formula  case  method  calculated largest gap near EF [eV]  calculated electronic gap between occupied and empty levels [eV]
HgGaTeI  sheet  HSE03  2.195  2.195